binary-encounter-Bethe (BEB) theory on Hartree-Fock orbitals with an ωB97M-V threshold predicts that gaseous AlMe2(hmds) (name: (bis(trimethylsilyl)amido)dimethylaluminium) (remark: not checked against measurements) has a 70 eV total electron ionisation (EI) cross-section of 33.8 Å², a 100 eV total electron ionisation (EI) cross-section of 32.6 Å², a 200 eV total electron ionisation (EI) cross-section of 25.4 Å², a 500 eV total electron ionisation (EI) cross-section of 14.6 Å² and a 1000 eV total electron ionisation (EI) cross-section of 8.81 Å².

binary-encounter-Bethe (BEB) theory on G0W0 levels//ωB97X-D3(BJ) predicts that gaseous Al(SiH3)3 (name: tris(silyl)aluminium) (remark: not checked against measurements) has a 70 eV total electron ionisation (EI) cross-section of 17.9 Å², a 100 eV total electron ionisation (EI) cross-section of 16.3 Å², a 200 eV total electron ionisation (EI) cross-section of 11.7 Å², a 500 eV total electron ionisation (EI) cross-section of 6.35 Å² and a 1000 eV total electron ionisation (EI) cross-section of 3.73 Å².

binary-encounter-Bethe (BEB) theory on G0W0 levels//ωB97X-D3(BJ) gives gaseous MoOCl(OMe) (name: chloro(methoxo)oxomolybdenum) (remark: not checked against measurements) a 70 eV total electron ionisation (EI) cross-section of 14.5 Å², a 100 eV total electron ionisation (EI) cross-section of 14.3 Å², a 200 eV total electron ionisation (EI) cross-section of 11.7 Å², a 500 eV total electron ionisation (EI) cross-section of 7.02 Å² and a 1000 eV total electron ionisation (EI) cross-section of 4.29 Å².

binary-encounter-Bethe (BEB) theory on G0W0 levels//ωB97X-D3(BJ) gives gaseous SeH(iPr) (name: hydrido(isopropyl)selenium) (remark: not checked against measurements) a 70 eV total electron ionisation (EI) cross-section of 13.8 Å², a 100 eV total electron ionisation (EI) cross-section of 13.1 Å², a 200 eV total electron ionisation (EI) cross-section of 9.99 Å², a 500 eV total electron ionisation (EI) cross-section of 5.69 Å² and a 1000 eV total electron ionisation (EI) cross-section of 3.41 Å².

binary-encounter-Bethe (BEB) theory on Hartree-Fock orbitals with an ωB97M-V threshold gives gaseous BMe3(OMe2) (name: (dimethyl ether)trimethylboron) (remark: not checked against measurements) a 70 eV total electron ionisation (EI) cross-section of 18.5 Å², a 100 eV total electron ionisation (EI) cross-section of 18.1 Å², a 200 eV total electron ionisation (EI) cross-section of 14.4 Å², a 500 eV total electron ionisation (EI) cross-section of 8.42 Å² and a 1000 eV total electron ionisation (EI) cross-section of 5.10 Å².

binary-encounter-Bethe (BEB) theory on G0W0 levels//ωB97X-D3(BJ) gives gaseous Ge(OH)(Me-amd) (name: (N,N'-dimethylacetamidinato)(hydroxo)germanium) (remark: not checked against measurements) a 70 eV total electron ionisation (EI) cross-section of 21.2 Å², a 100 eV total electron ionisation (EI) cross-section of 20.6 Å², a 200 eV total electron ionisation (EI) cross-section of 16.4 Å², a 500 eV total electron ionisation (EI) cross-section of 9.63 Å² and a 1000 eV total electron ionisation (EI) cross-section of 5.84 Å².

binary-encounter-Bethe (BEB) theory on G0W0 levels//ωB97X-D3(BJ) predicts that gaseous CuCl(OH2) (name: aquachlorocopper) (remark: not checked against measurements) has a 70 eV total electron ionisation (EI) cross-section of 9.31 Å², a 100 eV total electron ionisation (EI) cross-section of 9.65 Å², a 200 eV total electron ionisation (EI) cross-section of 8.72 Å², a 500 eV total electron ionisation (EI) cross-section of 5.87 Å² and a 1000 eV total electron ionisation (EI) cross-section of 3.79 Å².

binary-encounter-Bethe (BEB) theory on G0W0 levels//ωB97X-D3(BJ) predicts that gaseous MnCl(CO)5 (name: pentacarbonylchloromanganese) (remark: not checked against measurements) has a 70 eV total electron ionisation (EI) cross-section of 21.2 Å², a 100 eV total electron ionisation (EI) cross-section of 21.7 Å², a 200 eV total electron ionisation (EI) cross-section of 18.7 Å², a 500 eV total electron ionisation (EI) cross-section of 11.7 Å² and a 1000 eV total electron ionisation (EI) cross-section of 7.31 Å².

binary-encounter-Bethe (BEB) theory on G0W0 levels//ωB97X-D3(BJ) predicts that gaseous Te(SiH3)Cl (name: chloro(silyl)tellurium) (remark: not checked against measurements) has a 70 eV total electron ionisation (EI) cross-section of 13.6 Å², a 100 eV total electron ionisation (EI) cross-section of 12.5 Å², a 200 eV total electron ionisation (EI) cross-section of 9.11 Å², a 500 eV total electron ionisation (EI) cross-section of 5.01 Å² and a 1000 eV total electron ionisation (EI) cross-section of 2.95 Å².

binary-encounter-Bethe (BEB) theory on G0W0 levels//ωB97X-D3(BJ) predicts that gaseous Cu(acac)(C2H4) (name: (acetylacetonato)(ethylene)copper) (remark: not checked against measurements) has a 70 eV total electron ionisation (EI) cross-section of 24.7 Å², a 100 eV total electron ionisation (EI) cross-section of 24.9 Å², a 200 eV total electron ionisation (EI) cross-section of 21.1 Å², a 500 eV total electron ionisation (EI) cross-section of 13.3 Å² and a 1000 eV total electron ionisation (EI) cross-section of 8.31 Å².

binary-encounter-Bethe (BEB) theory on G0W0 levels//ωB97X-D3(BJ) gives gaseous Sn(OAc)2 (name: bis(acetato)tin) (remark: not checked against measurements) a 70 eV total electron ionisation (EI) cross-section of 19.2 Å², a 100 eV total electron ionisation (EI) cross-section of 19.2 Å², a 200 eV total electron ionisation (EI) cross-section of 15.8 Å², a 500 eV total electron ionisation (EI) cross-section of 9.54 Å² and a 1000 eV total electron ionisation (EI) cross-section of 5.85 Å².

binary-encounter-Bethe (BEB) theory on G0W0 levels//ωB97X-D3(BJ) gives gaseous AlMeBr (name: bromo(methyl)aluminium) (remark: not checked against measurements) a 70 eV total electron ionisation (EI) cross-section of 11.1 Å², a 100 eV total electron ionisation (EI) cross-section of 10.3 Å², a 200 eV total electron ionisation (EI) cross-section of 7.57 Å², a 500 eV total electron ionisation (EI) cross-section of 4.20 Å² and a 1000 eV total electron ionisation (EI) cross-section of 2.49 Å².